We ran rev-vdW-DF2 on the band of the symmetric Si-C stretch of CH3 bonded to Si (mixed with the bend of NH bonded to two Si; one mode per cell) at the reacting site after the step N-H* + SiMe3(NMe2) → N-SiMe3* + HNMe2 on Si(100)-(2×1):H,NH<sub>2</sub> (one of each per dimer, NH<sub>2</sub> at the same end of every dimer in a row) (cell area 1.2 nm²) (remark: not checked against measurements; the product may have lower forms) and found that its absolute IR intensity A per cell (E-field perpendicular to the surface) is 0.2 km/mol.

We ran PBEsol on the band of the symmetric C-H stretch of CH3 bonded to N (2 modes per cell) at the reacting site after the step O-H* + O-Hf(C5H5)(NMe2)2* → (O)2Hf(C5H5)(NMe2)* + HNMe2 (earlier: HfCp(NMe2)3 binds at O-H and loses NMe2 as HNMe2) on SiO<sub>2</sub> (amorphous, surface OH: 4.1 nm⁻²) (cell area 1.5 nm²) (remark: not checked against measurements; one small patch, and a learned potential made the glass; the product may have lower forms) and found that its absolute IR intensity A per cell (E-field perpendicular to the surface) is 320 km/mol.